DFT results

With r²SCAN+rVV10, we obtain for a-Sn0.58In0.24Mg0.18Ox (remark: a learned potential made the glass) a dens. of 6.27 g/cm^3. With r²SCAN+rVV10, we obtain for a-HfSiZrOx (Hf:Si:Zr = 46:36:18) (remark: a learned potential made the glass) a dens. of 6.06 g/cm^3. Calculations on Co0.82Zr0.18 metallic glass with r2SCAN (remark: a learned potential made the glass) yield a dens. of 8.36 g/cm^3. Calculations on amorphous Si10Ge8Ga7Te75 with a learned potential yield a ρ_mass of 5.091 g/cm^3, a number density n of 28.079 atoms/nm³ and an average CN of 2.638. Calculations on a-Te0.53Ge0.32Sb0.15 with r²SCAN+rVV10 (remark: a learned potential made the glass) yield a mass density ρ_m of 5.641 g/cm^3, a Young modulus of 25.245 GPa, a mean coordination number (MCN) of 2.876, a mean bond distance of 2.783 Å and a ΔE_form of 0.045 eV/atom. With r²SCAN+rVV10, we obtain for amorphous Zr54Ta27Hf19 oxide (remark: a learned potential made the glass) a dens. of 7.05 g/cm^3. With r2SCAN, we obtain for Fe0.5Co0.31B0.13C0.06 metallic glass (remark: a learned potential made the glass) a mass density ρ_m of 7.737 g/cm^3, a mean coordination number (MCN) of 12.08, a mean bond distance of 2.458 Å and a ΔE_form of 0.075 eV/atom. Calculations on melt-quenched amorphous Si–Ti–O–N (30.6 at.% Si, 3.4 at.% Ti, 62 at.% O and 4 at.% N) with a learned potential yield a ρ_mass of 2.309 g/cm^3, a number density n of 67.169 atoms/nm³ and an average cation coordination of 4.030.